Bi2In2CdMg3 (Fmmm) | HSE | calculated band gap 0.0 eV
chalcopyrite AgInSe2 (I-42d), +1.5% biaxial strain in the (110) plane | HSE | calculated band gap 1.0 eV [observed: unstrained AgInSe2 (chalcopyrite, I-42d): band gap = 1.24 eV]
AuCuBa2O4 (P4/mmm), -3% biaxial strain in (100), no Poisson relaxation | HSE | calculated band gap 0.0 eV
GaKBr3 (C2/m) | DD-r2SCANH | calculated band gap 5.7 eV
Ca2MgPd2 (Immm), +2.4% biaxial strain in the (001) plane, other dimensions held | GGA-PBEsol | calculated band gap 0.0 eV
CaSiF6 (Fm-3m) | HSE | calculated band gap 9.7 eV
SrGe2S3 (P-3m1) | HSE | calculated band gap 1.5 eV
GaAl2P3 (I-4m2) | DD-PBE0 | calculated band gap 2.2 eV
CdAl2Te4 (P-42m) | evGW0@PBEsol | calculated band gap 2.4 eV
Mo6Nb (R-3m) | LDA (VWN) | calculated band gap 0.0 eV
InRh2Fe (P4/mmm), under 12 GPa pressure | SCAN | calculated band gap 0.0 eV
ScSeF (C2/m), (001)-plane biaxial strain: +2.25% | DFT-LDA | calculated band gap 1.7 eV
YCo3B2 (P6/mmm) | LAK | calculated band gap 0.0 eV [observed: band gap = 0 eV (a metal, no gap)]
Ga2CdZnZr8 (P422) | HSE | calculated band gap 0.0 eV
LiKO (Cmce), +0.75% shear deformation between [100] and [010] | GW (G₀W₀@PBEsol) | calculated band gap 4.6 eV
AuSbSe2 (R-3m), lattice fixed to that of AuIrSe2 | vdW-DF-C09 | calculated band gap 0.0 eV
CuSrBa (I4mm) | r2SCAN+rVV10 | calculated band gap 0.0 eV
SrBaI4 (R-3m) | vdW-DF3-opt1 | calculated band gap 3.2 eV
KCsSe (P4_2/mmc), lattice fixed to that of CsKS | HSE | calculated band gap 2.5 eV
1T-titanium disulfide (P-3m1), uniaxial ε_[11-20] = +2%, ε⊥ = 0 | DFT-LDA | calculated band gap 0.0 eV [observed: unstrained TiS2 (C6 (CdI2 type), P-3m1): optical gap = 0.7 eV (298 K, near-stoichiometric, slightly Ti-rich)]
CdAu2GeTe4 (I-42m) | HSE12s | calculated band gap 0.0 eV
ScGaAl2N4 (P-42m), -4.5% uniaxial strain along [001], other dimensions held | HSE | calculated band gap 4.4 eV
Cd2HgZnS4 (R3m), +3% uniaxial strain along [1-100], other dimensions held | vdW-DF-C09 | calculated band gap 0.6 eV
HgSrKAs (F-43m) | DFT-LDA | calculated band gap 0.8 eV